compound, system, functional, remark, result
Si dangling bond back-bonded to three C atoms near the SiO2/4H-SiC(11-20) interface, "0.8 Å into the 4H-SiC from interface 1, total charge 0, reaction: Si-H + HF → Si-F + H2", DFT-r2SCAN, one path at one site in one model; not checked against measurements, energy of the initial state with respect to a lone neutral passivated site and a free HF molecule -0.25 eV; relative energy of the transition structure (zero: neutral passivated defect alone + gaseous HF) 1.72 eV; EFS relative to isolated neutral passivated site + HF(g) 0.30 eV; reaction energy for infinitely separated reactants and products -1.24 eV
gas-phase oxidative addition Rh(MeCp) + CH3OH → RhH(CH3O)(MeCp), -, ωB97M-V//ωB97X-D3(BJ), -, Eckart tunnelling correction κ at 100 °C for the highest transition state in the singlet channel 2.5; Eckart tunnelling correction κ at 200 °C for the highest transition state in the singlet channel 1.8; Eckart tunnelling correction κ at 300 °C for the highest transition state in the singlet channel 1.5; Eckart tunnelling correction κ at 400 °C for the highest transition state in the singlet channel 1.3
the reaction N2H4* → NH2NH* + H* on Ru(0001) precovered with 2.9 tmm per nm², "1.02 nm² cell, tmm: trimethylenemethane", optB88-vdW//rev-vdW-DF2, the same calculation in rev-vdW-DF2 missed its lab check on clean surfaces' barriers, "reaction barrier measured from the adsorbed reactant 0.76 eV; activation barrier for the back reaction starting from separately adsorbed products 1.33 eV; coverage-induced shift of the transition-state energy from its clean-surface value, both relative to the gas phase 0.95 eV"
"AlN(10-10), with one NH2 on each top Al and one H on each top N", "reaction N-AlMeCl* + NH2 → N-AlMe(NH2)* + Cl (ligand's substitution by a radical; following N-H* + AlMe2Cl → N-AlMeCl* + CH4; the grafted Al is bonded to one N and one NH2 of the surface), 0.93 nm² cell", rev-vdW-DF2//r2SCAN+rVV10, not checked against measurements; no other adsorption site was searched, reactant adsorption energy (negative if bound) -0.21 eV